First-principles data

* Ge vacancy defect near the (001) Ge/Al2O3 interface, Ge side of interface 1 (upper Ge(001) face adjoining Al2O3), depth 3.3 Å, site with 4 Ge neighbors: HSE06 (remark: one site in one model; includes a wider rearrangement of the stack; the defect moves or rebonds away from this site; its rebonding leaves an atom further out short of a bond; not converged with the cell's size; a charge may be bound only by the small cell; this method missed its lab check; includes rebonding) vertical trap level ET − EV(Ge) for charge 0 → -1 0.59 eV, lattice relaxation energy following the vertical 0 → -1 transition 0.21 eV, mass-weighted atomic displacement on charge capture or emission, ΔQ (0/-1) 13.9 amu^½ Å